{"compound": "gaseous HfCl2(OMe)", "system": "name: dichloro(methoxo)hafnium", "method": "PBE0-D3(BJ)//ωB97X-D3(BJ)", "remark": "not checked against measurements", "VIE [eV]": 7.41, "adiabatic ionization potential [eV]": 7.11, "vertical electron affinity [eV]": 0.81, "adiabatic electron affinity E_ea [eV]": 0.84, "anion vertical electron detachment energy (VEDE) [eV]": 0.94}
{"compound": "monoclinic zirconia", "space_group": "P2_1/c", "system": "vacancy–vacancy defect pair (V_Zr–V_O), charge -1, spin 1/2, on the O site with 3 Zr at a mean 2.09 Å, about C1 symmetry, nucleus: O with 4 Zr at 2.16 to 2.29 Å, 2.76 Å from the atom with the most spin", "method": "DFT-HSE06", "remark": "this charge is never the stable one", "¹⁷O hyperfine coupling (A_xx + A_yy + A_zz)/3 [MHz]": -5.95, "anisotropic ¹⁷O hyperfine coupling constant b (A∥ = a + 2b) [MHz]": -3.55, "¹⁷O quadrupolar coupling constant C_Q [MHz]": -0.80, "η_EFG": 0.50, "Voronoi atomic spin population ρ [electrons]": 0.018, "s-projected spin magnetization within the atom's PAW sphere [electrons]": 0.001}
{"compound": "amorphous Si2N2O functionalized with NH2 at 1.7/nm², OH at 3.4/nm² and NH at 3.4/nm²", "system": "reaction O-H* + SiHCl3 → O-SiHCl2* + HCl, 1.18 nm² cell, gas at 10 Pa", "method": "transition-state theory on ωB97M-V//r²SCAN+rVV10", "remark": "r2SCAN+rVV10 missed its lab check on sticking probabilities; its edge-sharing tetrahedra may be unusually reactive; one patch of a glass that a learned potential made; the adsorbed by-product has given its proton to another atom; the slab has a lower form", "log10 of the back-reaction rate constant in s⁻¹ at 250 °C": 0.9}
{"compound": "Be/O co-substituted wurtzite Al0.75Sc0.25N (8.33% of cation sites Be, 8.33% of anion sites O)", "system": "stress-free, one quasi-random Al32Sc12Be4N44O4 cell", "method": "DFT-HSE06", "remark": "this method missed its lab check", "theoretical band gap (counting any defect levels) [eV]": 4.79}
{"compound": "RhAl", "space_group": "Pm-3m", "system": "Mo on Al's site at the antiphase boundary on (110), with a shift of 1/2[1-11], after sliding sideways from the ideal structure", "method": "DFT-r2SCAN", "remark": "not checked against measurements; the guest's magnetic state differs between sites", "segregation energy at the site closest to the fault plane (negative = bound) [eV]": -1.081}
{"compound": "loss of one H atom from adsorbed CCHO to the Mo(111) surface, leaving CCO* and H*", "method": "optB88-vdW//rev-vdW-DF2", "remark": "the same calculation in rev-vdW-DF2 missed its lab check", "forward barrier E_a,fwd, referenced to the adsorbed reactant [eV]": 0.71}
{"compound": "SiO2", "space_group": "P3121", "system": "α-quartz structure, in shear on (10-11) along [-12-10], other stresses relaxed", "method": "DFT-r2SCAN", "remark": "the indices depend on the axes' setting, which may be turned 180° about c from the usual one", "min. optical phonon freq. (Γ point, 33.2% shear strain, imaginary if < 0) [THz]": 3.60}
{"compound": "antipolar orthorhombic (Pbca) Hf0.5Zr0.5O2 with Al on 6.25% of the cation sites and compensating vacancies on 1.56% of the O sites", "system": "clamped to the polar phase's (111) plane at +1% biaxial strain, in its own lowest orientation, one quasi-random Hf15Zr15Al2O63 cell", "method": "r²SCAN+rVV10", "remark": "not checked against measurements", "relative energy with respect to the ferroelectric Pca2_1 film [meV per formula unit]": 0.3}
{"compound": "ruthenium", "method": "rev-vdW-DF2", "top of the phonon spectrum, neglecting LO/TO splitting [cm^-1]": 261, "zero-point energy [eV atom⁻¹]": 0.036, "S_vib at 298 K per mole of formula units [J/(mol K)]": 27.9}
{"compound": "pair of neutral N and Ne atoms in vacuum", "system": "lowest electronic state found, spin-unrestricted", "method": "scalar-relativistic r²SCAN", "⟨S**2⟩ at r = 0.7 Å": 0.82, "⟨S**2⟩ at r = 0.8 Å": 0.76, "⟨S**2⟩ at r = 0.9 Å": 0.76, "⟨S**2⟩ at r = 1 Å": 0.76, "⟨S**2⟩ at r = 1.1 Å": 0.76, "⟨S**2⟩ at r = 1.2 Å": 0.76}
{"compound": "the reaction HCN* → CH* + N* on Co/Si-terminated CoSi(100)", "method": "r²SCAN+rVV10//rev-vdW-DF2", "remark": "the same calculation in rev-vdW-DF2 missed its lab check; the slab's lower magnetic state isn't used", "forward barrier E_a,fwd, referenced to the adsorbed reactant [eV]": 1.29, "transition-state level on the energy profile, with the gas-phase reactant as zero [eV]": -0.20}
{"compound": "one Co atom on suspended single-layer 1H-WSe2 with two adjacent Se2 double vacancies, each an empty column", "system": "where it lands, in a periodic sheet of 77 atoms", "method": "HSE06+rVV10 on r²SCAN+rVV10 geometries", "HOMO energy relative to the vacuum level on the atom's side [eV]": -5.43, "absolute LUMO level on the vacuum scale, atom side [eV]": -4.39}